Calculated properties

With r2SCAN+U, we obtain for orthorhombic MgFe2O3 (space group Cmcm, #63) a volume of 11.6 Å³ per atom.

With r2SCAN, we obtain for ScTaC2 (space group R-3m) a density of 8.87 g/cm³, an energy above competing phases of -37 meV/atom, a cohesive energy of 7.61 eV/atom and a states at Fermi level of 0.12 per eV per atom.

With HSE06, we obtain for GaSb5 (space group P3m1) a calculated band gap of 0.00 eV.

Calculations on orthorhombic NiGaGe (space group Cmce, #64) with r2SCAN yield a bulk modulus of 132 GPa.